r2SCAN+rVV10 gives a surface O atom (bonded to 2 Al, and to C of the adsorbate; 0.2 Å above the adsorbate-free surface's top heavy atom) beside intact adsorbed COS on bare α-Al2O3(0001) (coverage 0.73 per nm²) an O-Al bond length (min) of 1.90 Å, a maximum O–Al bond length of 1.99 Å and a substrate–adsorbate bond distance d(O–C) of 1.37 Å.